Computed values

nickel cobalt gallium oxide Ni₂CoGaO₆ (space group R3, no. 146)
functional: GGA-PBEsol
atomic volume: 8.9 Å3/atom

Ba-Pd-Ag-Ga compound BaPdAgGa (space group R3m, no. 160)
functional: optPBE-vdW
atomic volume: 25.7 Å3/atom

Sr₂La₂CoW₂O₁₂ (space group R-3m, no. 166)
functional: r²SCAN
atomic volume: 12.7 Å3/atom

pyrochlore Bi₂Sn₂O₇ (space group Fd-3m, no. 227), +2% strain applied along the [110] axis
functional: PET-MAD-S 1.6+D3(BJ) (machine-learned potential)
atomic volume: 13.6 Å3/atom

Cr-Fe-Pt compound CrFePt₂ (space group Pmmn, no. 59)
functional: PET-OMat-S (machine-learned potential)
atomic volume: 13.3 Å3/atom

lithium rhodium sulfide LiRhS₂ (space group R-3m, no. 166)
functional: LDA
atomic volume: 15.1 Å3/atom

platinum palladium silicide PtPdSi₂ (space group P2₁/m, no. 11)
functional: optB88-vdW
atomic volume: 15.5 Å3/atom

GaAl₄BAs₆ (space group P3m1, no. 156)
functional: HSEsol
atomic volume: 20.9 Å3/atom